DFT results

Task: estimate the r2SCAN result for TaTiHf2N in P4/mmm.
Answer: plasma frequency 4.36 eV, rms Fermi velocity 4.59 ×10⁵ m/s, resistivity times mean free path 12.4 ×10⁻¹⁶ Ω m², lowest plasma frequency 4.32 eV, highest plasma frequency 4.38 eV and resistivity times mean free path along best axis 12.3 ×10⁻¹⁶ Ω m²